Computed values

Ru3Sc2Zr [P-3m1, No. 164] by DFT-r2SCAN => optical dielectric constant (real part, 633 nm) 8.0, ε″(633 nm) 17
Lu2ZnO4 [Fd-3m] by DFT-r2SCAN => shear modulus 71.7 GPa, E-modulus 184 GPa, Poisson's ratio 0.29, theoretical density 8.48 g/cc, K 143 GPa, universal elastic anisotropy (AU) 0.06
Al5Cu6Sc2 [Pm-3, No. 200] by DFT-r2SCAN => volume 14.3 Å^3/atom
AlCaCu2Ga [P4/nmm, No. 129] by DFT-r2SCAN => L* 90, CIE 1976 a* coordinate -2, colour coordinate b* 5, CIELAB chroma 6